r²SCAN with HSE06 band edges run on Ca5SeS4 (C2/m), interstitial Ca, in the growth that favours it most (remark: further charges may be stable) finished: ΔE_f(q = +2) with the Fermi energy at the VBM = -1.19 eV, ΔE_f(q = +1) with the Fermi energy at the VBM = 1.85 eV, ΔE_f(q = 0) with the Fermi energy at the VBM = 5.04 eV